crystal, symmetry, functional, result
ordered Ge0.5Sn0.5O2, P21/c, HSE06, computed VBM–CBM gap 3.05 eV
Pb5ZnSe2Te4, P3m1, SCAN+rVV10, mean atomic volume 38.5 Å^3/atom